ordered Hf$_{0.5}$Ti$_{0.5}$TaN (space group Pm) by r2SCAN+SOC → V/N 13.4 A^3/atom
Ir$_4$YLa (space group F-43m) by SevenNet-0 (machine-learned potential) → formation energy -0.73 eV/atom
Pb2MgI6 (space group P-31m) by rVV10 → directionally averaged hole effective mass (harmonic mean) 0.572 m_0, modulus of rigidity (Hill average) 7.42 GPa, E$_{Hill}$ 19.45 GPa, elastic constant C$_{11}$ 33.85 GPa, elastic constant C$_{12}$ 12.42 GPa
MgLuAlO4 (space group Imma), +2% uniaxial strain along [010] by r²SCAN → distance from aluminum to the furthest atom in its first coordination sphere 2.015 angstrom, average strain perpendicular to the loading direction -0.520 %